With DD-r²SCAN, we obtain for a vacant oxygen site (VO) in cubic Sc2O3 (total spin moment of 0 μB in the +2 charge state and 1 μB in the +1 charge state) (remark: such values missed their lab check) a structural relaxation energy of the q = +2 state from the atomic positions of the q = +1 state of 1.17 eV, a Huang–Rhys factor in charge state +2, starting from the geometry of charge state +1 of 24, an effective phonon energy ħΩ in charge state +2, along the +2/+1 configuration coordinate of 42 meV, a structural relaxation energy of the q = +1 state from the atomic positions of the q = +2 state of 1.17 eV, a Huang–Rhys factor in charge state +1, starting from the geometry of charge state +2 of 24 and an effective phonon energy ħΩ in charge state +1, along the +2/+1 configuration coordinate of 44 meV. With HISS, we obtain for oxygen on the nitrogen site next to a vacant nitrogen site (ON–VN) in β-Si3N4 [P63/m] (at N sites with 3 Si neighbors (average 1.73 Å) and 3 Si neighbors (average 1.74 Å), spin moment 0 μB in the +2 charge state and 1 μB in the +1 charge state, with the +2 charge state in a metastable structure) (remark: one charge is never the lowest (negative U); the pair isn't bound at some charges; such values missed their lab check) a structural relaxation energy of the q = +2 state from the atomic positions of the q = +1 state of 1.60 eV, a Huang–Rhys factor in charge state +2, starting from the geometry of charge state +1 of 38, an effective phonon energy ħΩ in charge state +2, along the +2/+1 configuration coordinate of 38 meV, a structural relaxation energy of the q = +1 state from the atomic positions of the q = +2 state of 1.96 eV, a Huang–Rhys factor in charge state +1, starting from the geometry of charge state +2 of 42 and an effective phonon energy ħΩ in charge state +1, along the +2/+1 configuration coordinate of 44 meV. With HSE06 hybrid DFT, we obtain for Ge on Si's site next to interstitial H in 4H-SiC [P63mc] (on the quasi-cubic site of Si, net spin 0 μB at charge +1 and 1 μB at charge 0, in a metastable form at charge +1) (remark: one charge is never the lowest (negative U); such values missed their lab check) a structural relaxation energy of the q = +1 state from the atomic positions of the q = 0 state of 2.61 eV. Calculations on Ta on Hf's site next to interstitial H in monoclinic HfO2 [P21/c] (net spin 1 μB at charge -1 and 2 μB at charge -2, in a metastable form at charge -1) with r2SCAN meta-GGA (remark: the pair isn't bound at some charges; such values missed their lab check) yield a structural relaxation energy of the q = -1 state from the atomic positions of the q = -2 state of 0.77 eV, a Huang–Rhys factor in charge state -1, starting from the geometry of charge state -2 of 17, an effective phonon energy ħΩ in charge state -1, along the -1/-2 configuration coordinate of 36 meV and an effective phonon energy ħΩ in charge state -2, along the -1/-2 configuration coordinate of 32 meV. Calculations on tungsten at an interstitial site (W_{i}) in sapphire (Al2O3) (spin-polarized, total moment 1 μB at charge state +3 and 2 μB at charge state +2, not the lowest-energy structure but a metastable one at charge state +3) with DD-r²SCAN (remark: one charge is never the lowest (negative U); the same atoms are lower as another defect; such values missed their lab check) yield a structural relaxation energy of the q = +3 state from the atomic positions of the q = +2 state of 1.18 eV, a Huang–Rhys factor in charge state +3, starting from the geometry of charge state +2 of 13, an effective phonon energy ħΩ in charge state +3, along the +3/+2 configuration coordinate of 82 meV, a structural relaxation energy of the q = +2 state from the atomic positions of the q = +3 state of 1.20 eV, a Huang–Rhys factor in charge state +2, starting from the geometry of charge state +3 of 13 and an effective phonon energy ħΩ in charge state +2, along the +3/+2 configuration coordinate of 83 meV. Calculations on interstitial Ta in wurtzite GaN [P63mc] (net spin 1 μB at charge +2 and 0 μB at charge +1, in a metastable form at charge +2) with DD-r²SCAN (remark: the same atoms are lower as another defect; such values missed their lab check) yield a structural relaxation energy of the q = +2 state from the atomic positions of the q = +1 state of 0.79 eV, a Huang–Rhys factor in charge state +2, starting from the geometry of charge state +1 of 40, an effective phonon energy ħΩ in charge state +2, along the +2/+1 configuration coordinate of 17 meV, a structural relaxation energy of the q = +1 state from the atomic positions of the q = +2 state of 0.82 eV, a Huang–Rhys factor in charge state +1, starting from the geometry of charge state +2 of 40 and an effective phonon energy ħΩ in charge state +1, along the +2/+1 configuration coordinate of 18 meV. Calculations on Rh on Ti's site in tetragonal SrTiO3 [I4/mcm] (net spin 2 μB at charge +1 and 1 μB at charge 0) with r2SCAN meta-GGA (remark: depends on the cell's size; may include a distortion of the host itself; such values missed their lab check) yield a structural relaxation energy of the q = +1 state from the atomic positions of the q = 0 state of 0.68 eV, a Huang–Rhys factor in charge state +1, starting from the geometry of charge state 0 of 13, an effective phonon energy ħΩ in charge state +1, along the +1/0 configuration coordinate of 37 meV, a structural relaxation energy of the q = 0 state from the atomic positions of the q = +1 state of 0.74 eV, a Huang–Rhys factor in charge state 0, starting from the geometry of charge state +1 of 14 and an effective phonon energy ħΩ in charge state 0, along the +1/0 configuration coordinate of 39 meV. Calculations on fluorine on the oxygen site next to hafnium on the silicon site (FO–HfSi) in quartz (SiO2) [P3221] (spin-polarized, total moment 0 μB at charge state +1 and 1 μB at charge state 0, not the lowest-energy structure but a metastable one at charge state +1) with r2SCAN meta-GGA (remark: it has rearranged away from the named sites; one charge is never the lowest (negative U); such values missed their lab check) yield a structural relaxation energy of the q = +1 state from the atomic positions of the q = 0 state of 3.60 eV. With HSE06 hybrid DFT, we obtain for silver on the zinc site next to a vacant zinc site (AgZn–VZn) in wurtzite ZnO [P63mc] (total spin moment of 0 μB in the -1 charge state and 1 μB in the -2 charge state) (remark: such values missed their lab check) a structural relaxation energy of the q = -1 state from the atomic positions of the q = -2 state of 0.60 eV, a Huang–Rhys factor in charge state -1, starting from the geometry of charge state -2 of 18, an effective phonon energy ħΩ in charge state -1, along the -1/-2 configuration coordinate of 26 meV, a structural relaxation energy of the q = -2 state from the atomic positions of the q = -1 state of 0.67 eV, a Huang–Rhys factor in charge state -2, starting from the geometry of charge state -1 of 21 and an effective phonon energy ħΩ in charge state -2, along the -1/-2 configuration coordinate of 26 meV. With r2SCAN meta-GGA, we obtain for Sn on Si's site next to interstitial Cu in diamond cubic Si [Fd-3m] (net spin 0 μB at charge +1 and 1 μB at charge 0) (remark: depends on the cell's size; such values missed their lab check) a structural relaxation energy of the q = +1 state from the atomic positions of the q = 0 state of 0.01 eV, a Huang–Rhys factor in charge state +1, starting from the geometry of charge state 0 of 0.25, an effective phonon energy ħΩ in charge state +1, along the +1/0 configuration coordinate of 31 meV, a structural relaxation energy of the q = 0 state from the atomic positions of the q = +1 state of 0.01 eV, a Huang–Rhys factor in charge state 0, starting from the geometry of charge state +1 of 0.25 and an effective phonon energy ħΩ in charge state 0, along the +1/0 configuration coordinate of 30 meV. With HISS, we obtain for oxygen on the arsenic site (OAs) in zincblende GaAs (total spin moment of 1 μB in the 0 charge state and 0 μB in the -1 charge state) (remark: one charge is never the lowest (negative U); from an extrapolated curve; such values missed their lab check) a structural relaxation energy of the q = 0 state from the atomic positions of the q = -1 state of 1.11 eV. Calculations on hydrogen at an interstitial site (H_{i}) in alpha-BeO (spin-polarized, total moment 0 μB at charge state +1 and 1 μB at charge state 0, not the lowest-energy structure but a metastable one at charge state +1) with HSE06 hybrid DFT (remark: one charge is never the lowest (negative U); from an extrapolated curve; such values missed their lab check) yield a structural relaxation energy of the q = 0 state from the atomic positions of the q = +1 state of 4.11 eV. Calculations on molybdenum on the indium site next to a vacant indium site (MoIn–VIn) in bixbyite In2O3 [Ia-3] (first In site 6-coordinate by O, mean 2.18 Å, second In site 6-coordinate by O, mean 2.19 Å, spin-only moments 1 μB (charge +1) and 0 μB (charge 0)) with r2SCAN meta-GGA (remark: one charge is never the lowest (negative U); such values missed their lab check) yield a structural relaxation energy of the q = +1 state from the atomic positions of the q = 0 state of 0.48 eV, a Huang–Rhys factor in charge state +1, starting from the geometry of charge state 0 of 14, an effective phonon energy ħΩ in charge state +1, along the +1/0 configuration coordinate of 23 meV, a structural relaxation energy of the q = 0 state from the atomic positions of the q = +1 state of 0.85 eV, a Huang–Rhys factor in charge state 0, starting from the geometry of charge state +1 of 24 and an effective phonon energy ħΩ in charge state 0, along the +1/0 configuration coordinate of 30 meV. Calculations on a vacant oxygen site next to a vacant oxygen site (VO–VO) in HfZrO4 [Pc] (on the O site with 2 Hf + 2 Zr neighbours at a mean 2.19 Å and the O site with 2 Hf + 2 Zr neighbours at a mean 2.19 Å, net spin 0 μB at charge 0 and 1 μB at charge -1, metastable configuration at charge 0) with HSE06 hybrid DFT (remark: one charge is never the lowest (negative U); such values missed their lab check) yield a structural relaxation energy of the q = 0 state from the atomic positions of the q = -1 state of 0.71 eV, a Huang–Rhys factor in charge state 0, starting from the geometry of charge state -1 of 17, an effective phonon energy ħΩ in charge state 0, along the 0/-1 configuration coordinate of 31 meV, a structural relaxation energy of the q = -1 state from the atomic positions of the q = 0 state of 0.66 eV, a Huang–Rhys factor in charge state -1, starting from the geometry of charge state 0 of 16 and an effective phonon energy ħΩ in charge state -1, along the 0/-1 configuration coordinate of 30 meV. Calculations on magnesium on the zinc site next to nitrogen on the oxygen site (MgZn–NO) in monoclinic InGaZnO4 [P2/m] (with an ordered cation distribution, O site with local environment 2 Ga + 2 Zn, mean neighbour distance 1.99 Å, net spin moment 2 μB when the charge is +3 and 1 μB when it is +2, in a metastable geometry when it is +3) with HISS (remark: one charge is never the lowest (negative U); the pair isn't bound at some charges; such values missed their lab check) yield a structural relaxation energy of the q = +3 state from the atomic positions of the q = +2 state of 1.55 eV, a Huang–Rhys factor in charge state +3, starting from the geometry of charge state +2 of 45, an effective phonon energy ħΩ in charge state +3, along the +3/+2 configuration coordinate of 31 meV, a structural relaxation energy of the q = +2 state from the atomic positions of the q = +3 state of 1.70 eV, a Huang–Rhys factor in charge state +2, starting from the geometry of charge state +3 of 47 and an effective phonon energy ħΩ in charge state +2, along the +3/+2 configuration coordinate of 33 meV. Calculations on scandium on the yttrium site (ScY) in bixbyite Y2O3 (Y site, CN = 6 (O), d_avg = 2.28 Å, M = 0 μB (q = 0), 1 μB (q = -1)) with HSE06 hybrid DFT (remark: from an extrapolated curve; such values missed their lab check) yield a structural relaxation energy of the q = -1 state from the atomic positions of the q = 0 state of 1.31 eV and a Huang–Rhys factor in charge state -1, starting from the geometry of charge state 0 of 35. Calculations on interstitial H in Cu2O [Pn-3m] (net spin 0 μB at charge +1 and 1 μB at charge 0, in a metastable form at charge +1) with r2SCAN meta-GGA (remark: such values missed their lab check) yield a structural relaxation energy of the q = +1 state from the atomic positions of the q = 0 state of 0.08 eV, a Huang–Rhys factor in charge state +1, starting from the geometry of charge state 0 of 3.6, an effective phonon energy ħΩ in charge state +1, along the +1/0 configuration coordinate of 14 meV, a structural relaxation energy of the q = 0 state from the atomic positions of the q = +1 state of 0.08 eV, a Huang–Rhys factor in charge state 0, starting from the geometry of charge state +1 of 3.7 and an effective phonon energy ħΩ in charge state 0, along the +1/0 configuration coordinate of 13 meV. Calculations on a vacant zinc site (VZn) in cubic ZnTe [F-43m] (total spin moment of 0 μB in the 0 charge state and 1 μB in the -1 charge state) with HSE06 hybrid DFT (remark: the spin is unsure; from an extrapolated curve; such values missed their lab check) yield a structural relaxation energy of the q = 0 state from the atomic positions of the q = -1 state of 0.80 eV. Calculations on a vacant aluminum site (VAl) in rhombohedral perovskite LaAlO3 (total spin moment of 1 μB in the 0 charge state and 0 μB in the -1 charge state) with r2SCAN meta-GGA (remark: the same atoms are lower as another defect; one charge is never the lowest (negative U); the spin is unsure; from an extrapolated curve; such values missed their lab check) yield a structural relaxation energy of the q = 0 state from the atomic positions of the q = -1 state of 0.96 eV and a Huang–Rhys factor in charge state 0, starting from the geometry of charge state -1 of 38. With r2SCAN meta-GGA, we obtain for an indium substitutional (InC) in cubic C [Fd-3m] (total spin moment of 1 μB in the 0 charge state and 0 μB in the -1 charge state) (remark: such values missed their lab check) a structural relaxation energy of the q = 0 state from the atomic positions of the q = -1 state of 0.09 eV, a Huang–Rhys factor in charge state 0, starting from the geometry of charge state -1 of 1.3, an effective phonon energy ħΩ in charge state 0, along the 0/-1 configuration coordinate of 73 meV, a structural relaxation energy of the q = -1 state from the atomic positions of the q = 0 state of 0.16 eV, a Huang–Rhys factor in charge state -1, starting from the geometry of charge state 0 of 2.0 and an effective phonon energy ħΩ in charge state -1, along the 0/-1 configuration coordinate of 78 meV. With r2SCAN meta-GGA, we obtain for copper on the silicon site (CuSi) in orthorhombic Si2N2O [Cmc21] (total spin moment of 2 μB in the -1 charge state and 1 μB in the -2 charge state) (remark: such values missed their lab check) a structural relaxation energy of the q = -1 state from the atomic positions of the q = -2 state of 0.63 eV, a Huang–Rhys factor in charge state -1, starting from the geometry of charge state -2 of 9.8, an effective phonon energy ħΩ in charge state -1, along the -1/-2 configuration coordinate of 49 meV, a structural relaxation energy of the q = -2 state from the atomic positions of the q = -1 state of 0.65 eV, a Huang–Rhys factor in charge state -2, starting from the geometry of charge state -1 of 10 and an effective phonon energy ħΩ in charge state -2, along the -1/-2 configuration coordinate of 49 meV. Calculations on a vacant boron site (VB) in h-BN (total spin moment of 2 μB in the -1 charge state and 1 μB in the -2 charge state) with HISS (remark: such values missed their lab check) yield a structural relaxation energy of the q = -1 state from the atomic positions of the q = -2 state of 1.45 eV and a structural relaxation energy of the q = -2 state from the atomic positions of the q = -1 state of 0.86 eV. With DD-r²SCAN, we obtain for technetium on the cadmium site (TcCd) in sphalerite-type CdTe (total spin moment of 4 μB in the +1 charge state and 5 μB in the 0 charge state) (remark: the spin is unsure; from an extrapolated curve; such values missed their lab check) a structural relaxation energy of the q = +1 state from the atomic positions of the q = 0 state of 0.22 eV and a Huang–Rhys factor in charge state +1, starting from the geometry of charge state 0 of 28. Calculations on nitrogen on the oxygen site next to a vacant gallium site (NO–VGa) in monoclinic Ga2O3 (mean bond lengths 1.84 Å to the 4 O neighbours of the Ga site and 1.87 Å to the 3 Ga neighbours of the O site, net magnetization 1 μB at charge +1 and 2 μB at charge 0, metastable configuration of charge +1) with DD-r²SCAN (remark: it has rearranged away from the named sites; the same atoms are lower as another defect; one charge is never the lowest (negative U); from an extrapolated curve; such values missed their lab check) yield a structural relaxation energy of the q = 0 state from the atomic positions of the q = +1 state of 4.96 eV. Calculations on Sr on Al's site in wurtzite AlN [P63mc] (net spin 1 μB at charge 0 and 0 μB at charge -1) with DD-r²SCAN (remark: such values missed their lab check) yield a structural relaxation energy of the q = 0 state from the atomic positions of the q = -1 state of 0.87 eV, a Huang–Rhys factor in charge state 0, starting from the geometry of charge state -1 of 21, an effective phonon energy ħΩ in charge state 0, along the 0/-1 configuration coordinate of 35 meV, a structural relaxation energy of the q = -1 state from the atomic positions of the q = 0 state of 0.92 eV, a Huang–Rhys factor in charge state -1, starting from the geometry of charge state 0 of 21 and an effective phonon energy ħΩ in charge state -1, along the 0/-1 configuration coordinate of 37 meV. With r2SCAN meta-GGA, we obtain for carbon on the oxygen site (CO) in A-type La2O3 (spin-polarized, total moment 1 μB at charge state +3 and 2 μB at charge state +2, not the lowest-energy structure but a metastable one at charge state +3) (remark: one charge is never the lowest (negative U); such values missed their lab check) a structural relaxation energy of the q = +3 state from the atomic positions of the q = +2 state of 1.06 eV, a Huang–Rhys factor in charge state +3, starting from the geometry of charge state +2 of 32, an effective phonon energy ħΩ in charge state +3, along the +3/+2 configuration coordinate of 27 meV, a structural relaxation energy of the q = +2 state from the atomic positions of the q = +3 state of 1.09 eV, a Huang–Rhys factor in charge state +2, starting from the geometry of charge state +3 of 35 and an effective phonon energy ħΩ in charge state +2, along the +3/+2 configuration coordinate of 26 meV. Calculations on platinum on the gallium site (PtGa) in 3C-GaP (total spin moment of 2 μB in the +1 charge state and 3 μB in the 0 charge state) with HISS (remark: the spin is unsure; such values missed their lab check) yield a structural relaxation energy of the q = +1 state from the atomic positions of the q = 0 state of 0.15 eV, a Huang–Rhys factor in charge state +1, starting from the geometry of charge state 0 of 6.9, an effective phonon energy ħΩ in charge state +1, along the +1/0 configuration coordinate of 19 meV, a structural relaxation energy of the q = 0 state from the atomic positions of the q = +1 state of 0.16 eV, a Huang–Rhys factor in charge state 0, starting from the geometry of charge state +1 of 7.3 and an effective phonon energy ħΩ in charge state 0, along the +1/0 configuration coordinate of 21 meV. With HSE06 hybrid DFT, we obtain for magnesium on the germanium site (MgGe) in alpha-quartz GeO2 (spin-polarized, total moment 4 μB at charge state +2 and 3 μB at charge state +1, not the lowest-energy structure but a metastable one at charge state +1) (remark: it has rearranged away from the named sites; the same atoms are lower as another defect; the spin is unsure; such values missed their lab check) a structural relaxation energy of the q = +2 state from the atomic positions of the q = +1 state of 1.02 eV, a Huang–Rhys factor in charge state +2, starting from the geometry of charge state +1 of 35, an effective phonon energy ħΩ in charge state +2, along the +2/+1 configuration coordinate of 23 meV, a structural relaxation energy of the q = +1 state from the atomic positions of the q = +2 state of 1.05 eV, a Huang–Rhys factor in charge state +1, starting from the geometry of charge state +2 of 31 and an effective phonon energy ħΩ in charge state +1, along the +2/+1 configuration coordinate of 27 meV. With HISS, we obtain for titanium on the tungsten site (TiW) in 2H-WS2 (total spin moment of 1 μB in the -1 charge state and 0 μB in the -2 charge state) (remark: an unsure charge correction; such values missed their lab check) a structural relaxation energy of the q = -1 state from the atomic positions of the q = -2 state of 0.03 eV, a Huang–Rhys factor in charge state -1, starting from the geometry of charge state -2 of 1.2, an effective phonon energy ħΩ in charge state -1, along the -1/-2 configuration coordinate of 21 meV, a structural relaxation energy of the q = -2 state from the atomic positions of the q = -1 state of 0.03 eV, a Huang–Rhys factor in charge state -2, starting from the geometry of charge state -1 of 1.3 and an effective phonon energy ħΩ in charge state -2, along the -1/-2 configuration coordinate of 22 meV. Calculations on bismuth on the zirconium site (BiZr) in monoclinic ZrO2 [P21/c] (total spin moment of 1 μB in the 0 charge state and 0 μB in the -1 charge state) with DD-r²SCAN (remark: one charge is never the lowest (negative U); such values missed their lab check) yield a structural relaxation energy of the q = 0 state from the atomic positions of the q = -1 state of 0.89 eV, a Huang–Rhys factor in charge state 0, starting from the geometry of charge state -1 of 15, an effective phonon energy ħΩ in charge state 0, along the 0/-1 configuration coordinate of 54 meV, a structural relaxation energy of the q = -1 state from the atomic positions of the q = 0 state of 0.98 eV, a Huang–Rhys factor in charge state -1, starting from the geometry of charge state 0 of 16 and an effective phonon energy ħΩ in charge state -1, along the 0/-1 configuration coordinate of 54 meV.